DFT results

Compound, Symmetry, Case, Theory, Remark, Result
CaY2Zn2, -, "(100) film, about 12 Å thick (on the ordered crystal's own axes)", HSE, -, calculated band gap 0.00 eV
In5AlN5As, P1, "neutral In vacancy (site 3 of 5), 24-atom cell", HSE, "doubtful: a missing or small moment may come from starting with too little spin, or none", density of states within about 0.4 eV of the Fermi level 0.238 states/eV per atom
Hg2Zn3Se3Te2, R3m, -, MACE-MPA-0 (machine-learned potential), -, volume 29.0 Å³/atom
cubic MgLaCuGa, No. 216, "point defect Ga_Mg^{×}, vs. pure elements, 32 atoms/cell", GGA-PBEsol, -, formation energy 0.11 eV